DFT results

We ran DFT-r2SCAN on Ag₂Cu₂₁Ir (space group P2/m) and found that its density of states within about 0.4 eV of the Fermi energy is 0.323 states/eV per atom and its formation energy referenced to the Pmmm phases of AgCu₇ and IrCu₇ is 5.475 meV per atom. When MnNi₃Pd (space group Imm2) is calculated with DFT-PBEsol, the density of states within about 0.4 eV of the Fermi energy is 1.379 states/eV per atom, the spin polarization P close to the Fermi level is -13.76 % and the largest local magnetic moment (spin contribution) is 3.210 Bohr magnetons. We ran TM on MgFe6P4 (space group P-6m2) and found that its density of states within about 0.4 eV of the Fermi energy is 0.930 states/eV per atom. We ran DFT-r2SCAN on the Se_Te defect (site 1 of 2) in mitrofanovite Pt₃Te₄ (space group R3̄m) (1 out of 16) and found that its density of states within about 0.4 eV of the Fermi energy is 0.317 states/eV per atom. When Ti3Pt (space group Pm-3n) is calculated with TASK, the density of states within about 0.4 eV of the Fermi energy is 1.073 states/eV per atom. We ran r2SCAN+SOC on AgAl (space group Fmm2) and found that its density of states within about 0.4 eV of the Fermi energy is 0.338 states/eV per atom. We ran SOGGA on the neutral Ni_Co defect (next to 4 Ni and 8 Pt) in Co₃NiPt₄ (space group I4/mmm) (32 atoms per supercell) and found that its density of states within about 0.4 eV of the Fermi energy is 1.252 states/eV per atom, its spin polarization P close to the Fermi level is -50.92 %, its net μ_spin per cell is 30.9 Bohr magnetons and its largest local magnetic moment (spin contribution) is 1.952 Bohr magnetons. When the neutral Sn_Cu defect (site 5 of 5) in AuBi₃Cu₅Sn₃ (space group P3m1) (36 atoms per supercell) is calculated with DFT-PBEsol, the density of states within about 0.4 eV of the Fermi energy is 0.371 states/eV per atom. We ran DFT-r2SCAN on LaGa2SiGe (space group P3m1) and found that its density of states within about 0.4 eV of the Fermi energy is 0.322 states/eV per atom and its formation energy referenced to the P3̄m1 phases of LaGa₂Ge₂ and LaGa₂Si₂ is -0.864 meV per atom. When the Cu_Co defect (next to 5 Co, 2 Nb and 6 Ti) in Co₆NbTi₅ (space group C2/m) (1 out of 12) is calculated with BEEF-vdW, the density of states within about 0.4 eV of the Fermi energy is 0.964 states/eV per atom. When TiVInC (space group P-3m1) is calculated with DFT-r2SCAN, the density of states within about 0.4 eV of the Fermi energy is 0.519 states/eV per atom. We ran DFT-PBEsol on Ge substituting for Ga in LaY2Ga6 (space group P-31m) (1 in 18) and found that its density of states within about 0.4 eV of the Fermi energy is 0.436 states/eV per atom. When CNb₂Se₂ (space group C2/m) is calculated with rVV10, the density of states within about 0.4 eV of the Fermi energy is 0.273 states/eV per atom. We ran rev-vdW-DF2 on a neutral Sn vacancy in CaCuSn (space group P31m) (27-atom cell) and found that its density of states within about 0.4 eV of the Fermi energy is 0.524 states/eV per atom. When GaRh₆Sc₅ (space group Immm) is calculated with DFT-PBEsol, the density of states within about 0.4 eV of the Fermi energy is 0.329 states/eV per atom, the GH is 68.18 GPa, the Young's modulus (Voigt–Reuss–Hill average) is 179.4 GPa, the VRH Poisson's ratio is 0.316, the polycrystalline longitudinal elastic wave velocity vl is 5.596 km/s and the transverse acoustic velocity vT in polycrystalline form is 2.904 km/s. When PdTe₄Ti (space group P3̄m1) is calculated with vdW-DF2, the density of states within about 0.4 eV of the Fermi energy is 0.681 states/eV per atom. We ran DFT-PBEsol on a neutral Mo-on-W antisite (next to 7 Mo and 1 W) in W3Mo13 (space group Amm2) (32-atom cell) and found that its density of states within about 0.4 eV of the Fermi energy is 0.653 states/eV per atom. We ran HSEsol on the Li_Cu defect (site 5 of 6) in Al₃CoCu₆ (space group P3m1) (Li doping level: 16.7%) and found that its density of states within about 0.4 eV of the Fermi energy is 0.244 states/eV per atom, its spin polarization P close to the Fermi level is -10.63 %, its net μ_spin per cell is 1.533 Bohr magnetons and its largest local magnetic moment (spin contribution) is 1.727 Bohr magnetons. When Ni₃Sc₄Sn (space group C2/m) is calculated with vdW-DF2, the density of states within about 0.4 eV of the Fermi energy is 0.745 states/eV per atom. We ran DFT-PBEsol on a neutral Ni-on-Fe antisite in FeCoNiAl (space group F-43m) (32-atom cell) and found that its density of states within about 0.4 eV of the Fermi energy is 0.922 states/eV per atom, its spin polarization P close to the Fermi level is -54.21 %, its net μ_spin per cell is 31.74 Bohr magnetons and its largest local magnetic moment (spin contribution) is 2.758 Bohr magnetons. We ran optB88-vdW on the neutral Y_Bi defect (site 2 of 4) in Bi₈Rh₃Y₄ (space group P4̄m2) (30 atoms per supercell) (remark: doubtful) and found that its density of states within about 0.4 eV of the Fermi energy is 0.700 states/eV per atom. When Ti5GeSi2 (space group Fmmm) is calculated with DFT-HSE06, the density of states within about 0.4 eV of the Fermi energy is 0.725 states/eV per atom. We ran DFT-r2SCAN on the Y_Ca defect (8-fold site) in Ca₂GaIr₂Si (space group P4mm) (1 out of 8) and found that its density of states within about 0.4 eV of the Fermi energy is 0.414 states/eV per atom. When S₈Sn₃Ta (space group C2/m) is calculated with DFT (LDA), the density of states within about 0.4 eV of the Fermi energy is 0.188 states/eV per atom.